{"compound": "YPd₂Ga", "space_group": "Fm3̄m, #225", "method": "HSE06", "formation energy [eV per atom]": -0.97}
{"compound": "ZrTiSe₃Te", "space_group": "P3m1, #156", "method": "r²SCAN+rVV10", "formation energy [eV per atom]": -1.32}